First-principles data

Ba4Al3InSn4H4 (P3m1) | r2SCAN (remark: doubtful: two programs disagree under PBEsol) | hole effective mass mh* harmonically averaged over directions: 0.156 m_e
Cl1 Ta1 Te4 (C2/c, No. 15) | r2SCAN+D3(BJ) | hole effective mass mh* harmonically averaged over directions: 0.598 m_e